First-principles data

* Ru$_{2}$O$_{3}$ (space group C2/c), F substitutional on O (site 2 of 2), doped with 4.17% fluorine: r2SCAN meta-GGA density of electronic states g(E) within roughly 0.4 eV on either side of the Fermi level 0.373 states/eV per atom
* nickeline (NiAs), neutral As-on-Ni antisite, 32 atoms/cell: DFT-LDA density of electronic states g(E) within roughly 0.4 eV on either side of the Fermi level 0.540 states/eV per atom